| Compound | Space group | Case | Theory | Remark | Result |
|---|---|---|---|---|---|
| amorphous InGaZnO4 of low density (4.75 g/cm³) | - | Zn atom (bonded to 3 O at 1.84 to 1.91 Å), defect-free, quenched sample 3 | r2SCAN with semicore states | such values missed their lab check; a learned potential made the glass | ⁶⁷Zn NMR quadrupolar coupling parameter C_Q 52.9 MHz |
| Ir (iridium) | Fm3̄m | In_Ir at the unstable stacking fault along the 1/6[112̄] slip path on (111) | RPBE on r2SCAN geometries | not checked against measurements | ΔE_seg (site adjacent to the fault plane, nearest position, negative = segregation favored) -0.302 eV |
| the reaction MoHCp2* → MoH(Cp)* + (Cp)* on Si-terminated Mo3Si(110) | - | - | RPBE//rev-vdW-DF2 | this method puts whole depositions too far uphill | reaction energy for separately adsorbed reactants and products -1.24 eV |
| gaseous W(NO) | - | name: nitrosyltungsten | B2GP-PLYP-D3(BJ)//ωB97X-D3(BJ) | not checked against measurements; a ground state's spin is unsure | vertical ionisation energy (VIE) 8.08 eV; vertical electron affinity 1.70 eV; EA_ad 1.83 eV; anion VDE 1.81 eV |
| otherwise H-saturated Si(001)(2×1) containing SB steps without rebonding | - | reaction AsH3(g) → AsH2* + H* (dissociative adsorption) at two neighbouring atoms of a step's edge (bare Si and bare Si), 4.73 nm² cell | transition-state theory on r2SCAN+rVV10 | this method missed its lab check on barriers; a spin crossing wasn't calculated | lg(r/s⁻¹) per free surface site, gas → TS, 1 Torr, 800 °C 4.4; lg(r/s⁻¹) per free surface site, gas → TS, 1 Torr, 1000 °C 4.1; log₁₀ of the first-order rate constant for reaction from the adsorbed state, in s⁻¹, at 800 °C 12.4; log₁₀ of the first-order rate constant for reaction from the adsorbed state, in s⁻¹, at 1000 °C 12.5 |
| amorphous multicomponent oxide with In, Ga and Zn cations in a mole ratio of 1:3:2 | - | In atom (bonded to 6 O; to 5 O without the defect; 3.83 Å from the defect) at an O vacancy holding one H (charge -1; as H on metal; the missing O was bonded to 3 Ga and 1 Zn; nearest metals Ga at 2.0 Å, Ga at 2.2 Å, Ga at 2.4 Å, Zn at 2.4 Å and Ga at 3.0 Å) | HSE06 on r2SCAN geometries | such values missed their lab check, which had only other elements; a learned potential made the glass; it may ionize in a larger cell; metals trap two of the electrons, and in HSE06 such forms are almost never as stable as charge +1; includes a lasting rearrangement of the glass | ¹¹⁵In quadrupolar coupling constant C_Q 227 MHz |
| layered hexagonal GaN alloyed with B (8.33% of the cation sublattice), flat layers imposed | - | clamped to the wurtzite phase's (0001) plane at -2% biaxial strain, one quasi-random Ga44B4N48 cell | DFT (LDA) | not checked against measurements | unit-cell parameter a 3.039 Å; c lattice parameter 5.651 Å |
| the gas-phase reaction GaH2(vinyl) → GaH2 + vinyl | - | - | ωB97M-V//PBE0-D3(BJ) | not checked against measurements | BDE_298 353.5 kJ/mol; Gibbs free energy of reaction at 298 K and 1 bar 305 kJ/mol; Gibbs free energy of reaction at 500 K and 1 bar 273 kJ/mol; Gibbs free energy of reaction at 700 K and 1 bar 240 kJ/mol |